PBEsol predicts that Zr diffusion along the Σ3 (112)[1-10] symmetric tilt grain boundary in bcc Mo (remark: the same calculation in r2SCAN missed its lab check) has an energy of the substitutional Zr above the most stable state of Zr there of 0.00 eV and an energy of the pair of substitutional Zr and a vacancy on Mo sites above the most stable state of Zr there of 2.20 eV.